pristine Si–Co–Si trilayer-terminated CoSi₂(111), reaction Hf(NMe2)4 → C8H23HfN4* + H* (by C-H scission; Hf(NMe2)4 = tetrakis(dimethylamido)hafnium) at a full inhibitor layer of (dimethylamino)trimethylsilane (bound by SiMe3(NMe2) → SiC5H14N* + H*; 2.7 per nm²), supercell area of 1.10 nm² / r2SCAN+rVV10 (remark: not checked against measurements; from a constrained structure, not a true saddle) / transition-state level, with the zero of energy at the separated reactants 3.18 eV / activation barrier from the adsorbed state 3.93 eV / TS energy on the inhibited surface relative to that on the uninhibited surface, each at its best site 5.79 eV